crystal & space group & system & method & result \\
\hline
D019 WCo3 & - & arsenic-on-tungsten substitution (As_{W}), 1 in 6 & BEEF-vdW & near-Fermi-level density of states (DOS, window half-width ≈ 0.4 eV) 0.909 states/eV per atom; electron spin polarization in an energy window around EF -7.28 %; net magnetic moment of the simulation cell (spin only) 6.322 Bohr magnetons; max. atomic spin moment ms 0.430 Bohr magnetons \\
LaPdAlGaGe & C2 & - & AM05 & near-Fermi-level density of states (DOS, window half-width ≈ 0.4 eV) 0.282 states/eV per atom \\
VSn2PtS8 & Cm & - & rVV10 & near-Fermi-level density of states (DOS, window half-width ≈ 0.4 eV) 0.297 states/eV per atom; electron spin polarization in an energy window around EF 70.44 %; max. atomic spin moment ms 1.028 Bohr magnetons \\
TmPd2Sn & Fm-3m & - & GGA-PBEsol & near-Fermi-level density of states (DOS, window half-width ≈ 0.4 eV) 2.063 states/eV per atom; electron spin polarization in an energy window around EF -77.39 %; max. atomic spin moment ms 1.449 Bohr magnetons \\
Sc3InS & Pm-3m & neutral indium-on-sulfur antisite (In_{S}), 40-atom cell & r²SCAN & near-Fermi-level density of states (DOS, window half-width ≈ 0.4 eV) 0.531 states/eV per atom \\
PdNi5Se8 & I-4m2 & neutral nickel-site vacancy (V_{Ni}) (4-fold site), 28-atom cell & r²SCAN & near-Fermi-level density of states (DOS, window half-width ≈ 0.4 eV) 0.537 states/eV per atom \\
Ti2Co3Ir3 & R-3m & - & HSE & near-Fermi-level density of states (DOS, window half-width ≈ 0.4 eV) 0.585 states/eV per atom; isotropic shear modulus μ (Hill approximation) 164.1 GPa; Young's modulus (Voigt–Reuss–Hill average) 412.0 GPa; single-crystal elastic constant C11 538.4 GPa; single-crystal elastic constant C12 169.7 GPa; single-crystal elastic constant C13 138.2 GPa \\
MgLa7 & Fm-3m & neutral lanthanum-site vacancy (V_{La}) (next to 10 La and 2 Mg), 32-atom cell & GGA-PBEsol & near-Fermi-level density of states (DOS, window half-width ≈ 0.4 eV) 1.352 states/eV per atom \\
AuInSb & P3m1 & - & HSEsol & near-Fermi-level density of states (DOS, window half-width ≈ 0.4 eV) 0.447 states/eV per atom \\
Pd2O3 & Cmmm & - & SG4 & near-Fermi-level density of states (DOS, window half-width ≈ 0.4 eV) 0.364 states/eV per atom \\
Ti4As3 & I-43d & scandium-on-titanium substitution (Sc_{Ti}), 1 in 16 & AM05 & near-Fermi-level density of states (DOS, window half-width ≈ 0.4 eV) 0.782 states/eV per atom \\
CoPdGe4 & R-3m & neutral hydrogen in an interstitial position (H_{i}), 24-atom cell & SCAN+rVV10 & near-Fermi-level density of states (DOS, window half-width ≈ 0.4 eV) 0.351 states/eV per atom \\
La2PtCuGe4 & C2 & zirconium-on-lanthanum substitution (Zr_{La}) (next to 4 Cu, 10 Ge and 1 Pt), 1 in 8 & AM05 & near-Fermi-level density of states (DOS, window half-width ≈ 0.4 eV) 0.354 states/eV per atom \\
CaScIn6 & P4/mmm & neutral calcium interstitial (Ca_{i}), 32-atom cell & optB88-vdW & near-Fermi-level density of states (DOS, window half-width ≈ 0.4 eV) 0.506 states/eV per atom \\
Hf6Ir5Rh & P-1 & - & LDA & near-Fermi-level density of states (DOS, window half-width ≈ 0.4 eV) 0.470 states/eV per atom \\
Sc3As2Te & P63/mmc & Br substituting for Te, 1 in 8 & MS-PBEl & near-Fermi-level density of states (DOS, window half-width ≈ 0.4 eV) 0.303 states/eV per atom \\
Zr5Ga4 & P6_3/mcm & lead-on-gallium substitution (Pb_{Ga}) (8-fold site), 1 in 16 & GGA-PBEsol & near-Fermi-level density of states (DOS, window half-width ≈ 0.4 eV) 0.917 states/eV per atom \\
Pd3NiCu2 & P4/mmm & - & LDA & near-Fermi-level density of states (DOS, window half-width ≈ 0.4 eV) 1.083 states/eV per atom; electron spin polarization in an energy window around EF -35.43 %; max. atomic spin moment ms 0.801 Bohr magnetons \\
Rh3CoAl4 & P4/mmm & - & v2-sregTM & near-Fermi-level density of states (DOS, window half-width ≈ 0.4 eV) 0.274 states/eV per atom; electron spin polarization in an energy window around EF 21.54 %; max. atomic spin moment ms 0.558 Bohr magnetons \\
Ba4Au3Zn & Pmm2 & - & AM05 & near-Fermi-level density of states (DOS, window half-width ≈ 0.4 eV) 0.674 states/eV per atom \\
Ni2AgCuAl6 & P3m1 & neutral aluminum-site vacancy (V_{Al}) (next to 1 Ag, 6 Al and 4 Ni), 40-atom cell & HISS & near-Fermi-level density of states (DOS, window half-width ≈ 0.4 eV) 0.161 states/eV per atom \\
CsCl-type PdAl & - & - & GGA-PBEsol & near-Fermi-level density of states (DOS, window half-width ≈ 0.4 eV) 0.322 states/eV per atom \\
NbMoSi & Pnma & - & HSE & near-Fermi-level density of states (DOS, window half-width ≈ 0.4 eV) 0.541 states/eV per atom \\
FePd9Ag2 & P4/mmm & indium-on-silver substitution (In_{Ag}), 1 in 4 & mBEEF & near-Fermi-level density of states (DOS, window half-width ≈ 0.4 eV) 0.793 states/eV per atom; electron spin polarization in an energy window around EF -26.42 %; net magnetic moment of the simulation cell (spin only) 10.98 Bohr magnetons; max. atomic spin moment ms 3.531 Bohr magnetons \\